Calculations on Mg2AgAlTe4 (space group I-42m) with revM06 yield a calculated widest band gap in the vicinity of the Fermi level of 4.316 eV and a calculated HOMO-LUMO gap of 4.316 eV. With LDA, we obtain for a neutral vacancy on the molybdenum sublattice in MoCuAl2 (space group Cmmm) (simulation box of 32 atoms) an average DOS within approximately ±0.4 eV of the Fermi level of 0.370 states/eV per atom. With r2SCAN+D3(BJ), we obtain for a neutral As vacancy (site 1 of 3) in TeAs2 (space group P-3m1) (63-atom cell, Te-rich) (remark: doubtful) a formation energy of 1.4 eV. Calculations on germanium incorporated on the aluminum sublattice (site 1 of 5) in Ti3Ru8Al5 (space group I4mm) (1 of 10 replaced) with r2SCAN yield an energy of substitution of 0.3 eV. Calculations on a neutral nitrogen-on-carbon antisite defect in Nb3CN2 (space group R32) (simulation box of 48 atoms) with HSE06 yield an average DOS within approximately ±0.4 eV of the Fermi level of 0.284 states/eV per atom. With LDA, we obtain for SrIrSi(100) (space group P4/nmm) (d_slab = 12.2 Å) a work function φ of 3.4 eV. Calculations on the (0001) surface of Fe3Si (space group P63/mmc) (6.1 Å film) with SevenNet-0 (machine-learned potential) yield an E_surf of 1.8 J m-2. Calculations on Rb4CuAu3O8 (space group Cm) with MACE-MPA-0 (machine-learned potential) yield a polycrystalline shear wave velocity of 1.622 km/s and a θD from the mean sound velocity of 191.4 K. With AM05, we obtain for CdHg4Se2Te3(100) (space group I-4m2) (d_slab = 9.0 Å) a calculated lowest direct bandgap of 0.939 eV. With r2SCAN+rVV10, we obtain for dimolybdenum carbide (space group P-31m) an average DOS within approximately ±0.4 eV of the Fermi level of 0.628 states/eV per atom. Calculations on the (001) surface of NpN (space group Fm-3m) (19.2 Å film) with LDA yield a work function φ of 2.8 eV. Calculations on the (100) surface of In4AlP4As (space group I-4m2) (8.3 Å film) with optPBE-vdW yield an EA of 4.1 eV.